DFT results

| crystal | symmetry | system | method | remark | result |
|---|---|---|---|---|---|
| PuOsB₄(010) surface | Cmmm | 9.4 Å thick film | optPBE-vdW | not the ground state | electronic DOS in a window of about ±0.2 eV centered on the Fermi energy 0.985 states/eV per atom; electron spin polarization in an energy window around E_F 77.08 %; maximum atom-resolved spin moment 4.643 μB |
| Nb₅IrRh₄(101) surface | P4/mmm | 8.4 Å thick film | r2SCAN | doubtful | electronic DOS in a window of about ±0.2 eV centered on the Fermi energy 0.879 states/eV per atom |
| Sc₃Pt₂ | - | film with its surfaces parallel to the (101̄0) planes, thickness of about 12 Å, with substitution of the outermost Pt by Ag | WC+SOC | - | electronic DOS in a window of about ±0.2 eV centered on the Fermi energy 0.950 states/eV per atom |
| Hf₃Si(100) surface | I4/mmm | 6.2 Å thick film | LDA | - | electronic DOS in a window of about ±0.2 eV centered on the Fermi energy 1.205 states/eV per atom |